Simulation summary

| Formula | Space group | Case | Functional | Remark | Result |
|---|---|---|---|---|---|
| O15Pb5Ti2Zr3 | R3m, No. 160 | - | MACE-MPA-0 (machine-learned potential) | - | energy of formation -2.53 eV per atom |
| C3NTi4 | Pm-3m, No. 221 | under uniaxial strain of +3% in the [001] direction | PBE+D2 | - | density of states within about 0.2 eV of the Fermi level 0.228 states/eV per atom; energy relative to the unstrained cell 12.07 meV/atom; uniaxial stress, positive in tension 12.59 GPa |
| LaPd2Si3 | P6/mmm | - | PET-OMat-S (machine-learned potential) | - | shear modulus (Hill average) 36.01 GPa; Young's modulus (Hill average) 97.24 GPa; elastic constant C11 153.5 GPa; elastic constant C12 96.90 GPa; elastic constant C13 65.73 GPa; elastic constant C33 212.2 GPa |
| Ca2HfO6Zr | Fm-3m, No. 225 | same cell size and shape as Sr2ZrHfO6 | DFT-PBEsol | doubtful | hole mass (harmonic mean over directions) 1.277 m_e |
| LaOs3Sn2 | P6/mmm, No. 191 | - | PET-OMat-S (machine-learned potential) | - | elastic constant C44 70.83 GPa; Poisson's ratio (Hill average) 0.346; longitudinal speed of sound in a polycrystal 4.235 km/s; transverse speed of sound in a polycrystal 2.054 km/s; elastic Debye temperature 251.7 K |
| O4SiTi | P2, No. 3 | under uniaxial strain of -2.4% in the [010] direction | DFT (r2SCAN) | doubtful | hole mass (harmonic mean over directions) 2.175 m_e |
| CuInSn | Cm, No. 8 | - | SevenNet-l3i5 (machine-learned potential) | doubtful | shear modulus (Hill average) 5.20 GPa; Young's modulus (Hill average) 15.10 GPa; Poisson's ratio (Hill average) 0.453; longitudinal speed of sound in a polycrystal 2.881 km/s; transverse speed of sound in a polycrystal 0.841 km/s; elastic Debye temperature 101.3 K |
| C3Si5 | R3m, No. 160 | - | DFT-PBEsol | - | density of states within about 0.2 eV of the Fermi level 0.199 states/eV per atom |
| B2CoFeNi2 | Fmm2, No. 42 | - | DFT-PBEsol | - | net moment 0.44 μB per atom |
| BiSeCl | Pnma | - | DFT-PBE | without LO-TO splitting | top optical phonon 210 cm⁻¹ |
| GaIn3SSe3 | - | two-dimensional structure, -1.5% in-plane biaxial strain | DFT-PBEsol | - | mean electron mass 0.19 electron masses |
| SSeSn | - | two-dimensional structure | hybrid DFT (HSE06) | doubtful | electron affinity 5.24 eV |